{"compound": "V2SSe3", "space_group": "P3m1", "system": "-1% biaxial strain in the (0001) plane", "method": "PBE+D3(BJ)", "density of states within about 0.2 eV of the Fermi level [states/eV per atom]": 0.425, "spin polarisation near the Fermi level [%]": -18.60, "largest spin moment on one atom [μB]": 0.774, "energy relative to the unstrained cell [meV/atom]": 2.372, "mean in-plane stress, positive in tension [GPa]": -1.868}